Computed values

## Hg3BiSbS2Cl8 (#8)
r2SCAN+D3(BJ) results
ρ: 5.326 g/cc
average nearest-neighbor distance: 2.536 Å
lattice constant a: 12.98 Å
unit cell dimension b: 7.443 Å
lattice constant c: 9.223 Å
interaxial angle β in the conventional cell: 116.4 degrees

## ZnFe2HfO6 (R3), N substituting for O (site 2 of 2), 1 in 24
GGA-PBE results
lattice constant a: 5.206 Å
lattice constant c: 14.07 Å
average bond length at the dopant site (4 nearest neighbors): 2.034 Å
volumetric strain based on volume per atom: -0.241 %

## cubic strontium titanium trioxide
GW (G0W0@PBE) results
calculated VBM–CBM gap: 3.26 eV
measured: band gap = 3.2 eV (298 K)

## ordered In0.75Ga0.25Te0.25Se0.75 (#156), neutral antisite indium on the gallium sublattice, 32-atom cell, from the pure elements
PBE+D3(BJ) results
defect formation energy: 0.19 eV

## silver(I) nitrite (#44), two-dimensional structure, 1 layer
r2SCAN+D3(BJ) results
E_form: -0.01 eV atom⁻¹

## ordered RuGe0.25Si0.75 (#146), neutral antisite ruthenium on the germanium sublattice, 32-atom cell, from the pure elements
GGA-PBE results
defect formation energy: 2.06 eV

## ordered TaAs0.5P0.5(010) surface (#44), 8.4 Å film
DFT-LDA results
DOS near E_F (about ±0.2 eV): 0.640 states/eV per atom

## Fe3Co2(010) surface (#69), 7.9 Å film
r²SCAN results
work function: 4.95 eV

## Ga2AlSb3(11-20) surface (#156), 4.4 Å film
GGA-PBE results
average nearest-neighbor distance: 2.645 Å
slab thickness between the outermost nuclei: 2.799 Å
shortest nearest-neighbor distance: 2.642 Å

## RuCoGeSi(100) surface (#4), 4.6 Å film
DFT-LDA results
remark: doubtful: it includes the strain energy of another functional's geometry
surface energy γ: 2.36 J/m^2

## dicalcium cuprate, (001)-oriented film, about 12 Å thick
r²SCAN results
remark: doubtful
DOS near E_F (about ±0.2 eV): 0.112 states/eV per atom

## ordered RbO3I0.5Br0.5 (#160)
r²SCAN results
conduction-band effective mass: 0.64 m₀

## ordered Sr0.5Ba0.5H2(101) surface (#123), 7.1 Å film
GGA-PBEsol results
electron affinity (EA): 2.40 eV

## Fe2P-type Pt2Ge (P-62m), (10-10) surface, 5.9 Å film
PW91 results
work function: 5.05 eV

## B2 FeCo(110) surface, 4.0 Å film
EAM (force field) results
surface energy γ: 1.75 J/m^2

## In2AlAs3(010) surface (#9), 6.4 Å film
GGA-PBE results
average nearest-neighbor distance: 2.533 Å
slab thickness between the outermost nuclei: 4.845 Å
shortest nearest-neighbor distance: 2.460 Å